compound, symmetry, functional, elastic Debye temperature [K]
Hf3Ba2O8, C2/m, GGA-PBEsol, 317.6
LiRb2As, Cmcm, GGA-PBEsol, 160.3
Sr2PoS, P4/mmm, HSE, 223.6
BiAgPd4Ni2, P4/mmm, PET-OMat-S (machine-learned potential), 249.6